r2SCAN+rVV10 predicts that a shorted thin-film capacitor of wurtzite-structured Al0.75Sc0.25N(0001) with Si-terminated CoSi2(111) as top and bottom electrodes (8 cation planes thick, ordered alloy with zigzag chains of the rarer cation, fluorite-type CoSi2 strained to fit the film, abrupt single-domain model, at the interface that the polarization points toward) (remark: not checked against measurements; an electrode reconstructed) has an interlayer spacing between the last cation layer of the film and the first electrode layer of 2.27 Å, an out-of-plane buckling of the electrode's atomic layer adjacent to the film of 0.04 Å, a Bader charge per unit area of the electrode half nearer the interface of -5.13 e/nm², a mean QTAIM charge of the outermost N atoms in the film of -2.26 e and a z(outermost N) − z(outermost cations) in the film (z pointing outward) of -0.49 Å.
PW6B95-D3(BJ)//ωB97X-D3(BJ) (ωB97X-V for some structures) predicts that the gas-phase silylation Mo(CH2CHCH2)Cp(CO)2 + SiH4 → Mo(CH2CHCH2)(SiH3)(CO)2 + CpH (remark: not checked against measurements) has a 298 K reaction enthalpy of 233.6 kJ/mol.
DFT-r2SCAN gives Te on O's site in beta-Ga2O3 (C2/m) (in its lowest form at each charge) (remark: not checked against measurements) an algebraically smallest eigenvalue of Pij, the elastic dipole tensor, in the +2 charge state with EF at the valence-band edge (positive if the crystal expands) of 11.2 eV, a middle of the three eigenvalues of the elastic dipole P, charge state q = +2, Fermi level pinned at the VBM, P > 0 for expansion of 22.7 eV and a most positive principal value of the elastic dipole tensor for charge state +2, Fermi level pinned at the VBM (positive for an expansive defect) of 31.0 eV.
rev-vdW-DF2//r2SCAN+rVV10 gives the reaction Ru(EtCp)2 → C14H17Ru* + H* (by C-H scission; Ru(EtCp)2 = bis(ethylcyclopentadienyl)ruthenium) at a full inhibitor layer of aniline (bound by aniline → C6H6N* + ½ H2; 3.4 per nm²), less one molecule per cell, on bare WC(0001), ending in W (0.88 nm² cell) (remark: not checked against measurements) an apparent barrier (transition state vs. separated reactants) of -0.55 eV, an inhibitor-induced shift in transition-state energy (inhibited minus uninhibited surface, each at its best site) of 1.93 eV and an energy of the adsorbed products relative to the separated reactants of -1.51 eV.
r2SCAN+rVV10//rev-vdW-DF2 predicts that Rh(CH3)(CO)2 adsorbed on the Rh (111) facet (remark: the same calculation in rev-vdW-DF2 missed its lab check; the slab's lower magnetic state isn't used) has an E_f (vs. Rh(s), CH4(g), H2O(g), H2(g)) of 3.14 eV.
HSE06 on r2SCAN geometries gives a Zn atom (bonded to 4 O; 3.24 Å from the defect) at interstitial H (charge +1; as a hydroxyl; nearest metals Ga at 2.3 Å, Zn at 2.4 Å, Zn at 2.5 Å, Ga at 2.6 Å and Zn at 3.2 Å) in amorphous InGaZnO4 (cooled at 3 K/ps) (remark: such values missed their lab check; a learned potential made the glass) a zinc-67 quadrupolar coupling C_Q of 15.5 MHz.
optB88-vdW//r2SCAN+rVV10 predicts that the reaction MoOF4 → MoOF3* + F* at a full inhibitor layer of acetic acid (bound by AcOH → C2H3O2* + ½ H2; 7.4 per nm²) on clean (110) facet of W (1.48 nm² cell) (remark: not checked against measurements; an unconfirmed saddle; its electronic state is in doubt; the adsorbed precursor is ionized, so this holds only at about one per cell; the inhibitors move aside, over an unknown barrier; the top may be a constrained point on the way into the layer) has an activation barrier from the adsorbed state of 2.31 eV.
transition-state theory on optB88-vdW//r2SCAN+rVV10 gives the reaction [CO2]H* + RuO4 → [CO2]ORuO2(OH)* at a full inhibitor layer of HCOOH (bound by HCOOH + OH* → CHO2* + H2O; 1.4 per nm²) on methylated a-SiO2 (SiOCH model) with 2.8 Si-CH3 and 1.4 OH per nm² (1.45 nm² cell, gas at 10 Pa) (remark: not checked against measurements; one patch of a glass that a learned potential made; the slab may have a lower form; with estimated vibrations) an Arrhenius activation energy Ea with the adsorbed state as initial state, T = 250 °C of 0.76 eV, a log10(k/s⁻¹) from the adsorbed state at 250 °C of 4.5, a log10(k_rev/s⁻¹) at 250 °C of -3.9 and a log10 of the reaction probability at 250 °C of -6.0.